DFT results

Within transition-state theory on HSE06-D3(BJ)//r²SCAN+rVV10, MoOCl4 adsorbed on amorphous HfO2 with 6.7 OH per nm² (1.19 nm² cell) (remark: not checked against measurements; includes a rearrangement of the surface; one patch of a glass that a learned potential made) is found to have an activation energy of non-dissociative desorption at 250 °C (Arrhenius) of 2.18 eV, a log10 of the molecular desorption rate constant in s⁻¹ at 150 °C of -8.1, a log10 of the molecular desorption rate constant in s⁻¹ at 250 °C of -3.1, a log10 of the molecular desorption rate constant in s⁻¹ at 350 °C of 0.2 and a log10 of the molecular desorption rate constant in s⁻¹ at 450 °C of 2.6.
RuO4 adsorbed on a full inhibitor layer of butanoic acid (bound by nPrCOOH → C4H7O2* + ½ H2; 6.3 per nm²) on bare Ru(0001) (1.57 nm² cell) was studied in transition-state theory on optB88-vdW//r²SCAN+rVV10 (remark: not checked against measurements; it binds more strongly between the inhibitors; the adsorbed precursor is ionized, so this holds only at about one per cell; with estimated vibrations), where its activation energy of non-dissociative desorption at 250 °C (Arrhenius) equals 0.75 eV, its log10 of the molecular desorption rate constant in s⁻¹ at 150 °C equals 6.5, its log10 of the molecular desorption rate constant in s⁻¹ at 250 °C equals 8.2 and its log10 of the molecular desorption rate constant in s⁻¹ at 350 °C equals 9.3.
Within transition-state theory on r²SCAN+rVV10, Mo(CO)6 adsorbed on pristine TiN(100) (surface cell area 1.16 nm²) (remark: not checked against measurements) is found to have an activation energy of non-dissociative desorption at 250 °C (Arrhenius) of 1.61 eV, a log10 of the pre-exponential factor for molecular desorption in s⁻¹ at 250 °C of 19.5, a log10 of the molecular desorption rate constant in s⁻¹ at 150 °C of 0.3, a log10 of the molecular desorption rate constant in s⁻¹ at 250 °C of 4.0, a log10 of the molecular desorption rate constant in s⁻¹ at 350 °C of 6.5 and a log10 of the molecular desorption rate constant in s⁻¹ at 450 °C of 8.3.
Within transition-state theory on ωB97M-V//r²SCAN+rVV10, dicarbonyl(cyclopentadienyl)cobalt adsorbed on a full inhibitor layer of acetic acid (bound by AcOH + OH* → C2H3O2* + H2O; 3.4 per nm²) on amorphous SiO2 film surface with an areal OH density of 4.1/nm² (surface cell area 1.45 nm²) (remark: not checked against measurements; one patch of a glass that a learned potential made; the slab has a lower form; with estimated vibrations) is found to have an activation energy of non-dissociative desorption at 250 °C (Arrhenius) of 0.61 eV, a log10 of the molecular desorption rate constant in s⁻¹ at 150 °C of 9.9, a log10 of the molecular desorption rate constant in s⁻¹ at 250 °C of 11.3 and a log10 of the molecular desorption rate constant in s⁻¹ at 350 °C of 12.2.
Tetrakis(dimethylamido)hafnium adsorbed on a full inhibitor layer of tris(dimethylamino)(methyl)silane (bound by SiMe(NMe2)3 → SiC5H15N2* + C2H6N*; 1.3 per nm²) on clean W(110) surface (surface cell area 1.48 nm²) was studied in transition-state theory on r²SCAN+rVV10 (remark: not checked against measurements; the inhibitors move aside, over an unknown barrier; with estimated vibrations), where its activation energy of non-dissociative desorption at 250 °C (Arrhenius) equals 0.82 eV, its log10 of the pre-exponential factor for molecular desorption in s⁻¹ at 250 °C equals 19.1, its log10 of the molecular desorption rate constant in s⁻¹ at 150 °C equals 9.3, its log10 of the molecular desorption rate constant in s⁻¹ at 250 °C equals 11.2 and its log10 of the molecular desorption rate constant in s⁻¹ at 350 °C equals 12.5.
RuO4 adsorbed on a full inhibitor layer of 1-octanethiol (bound by OctSH → C8H17S* + ½ H2; 6.1 per nm²) on bare Cu(111) (1.48 nm² cell) was studied in transition-state theory on optB88-vdW//r²SCAN+rVV10 (remark: not checked against measurements; with estimated vibrations), where its activation energy of non-dissociative desorption at 250 °C (Arrhenius) equals 0.67 eV, its log10 of the molecular desorption rate constant in s⁻¹ at 150 °C equals 7.4, its log10 of the molecular desorption rate constant in s⁻¹ at 250 °C equals 8.9 and its log10 of the molecular desorption rate constant in s⁻¹ at 350 °C equals 10.0.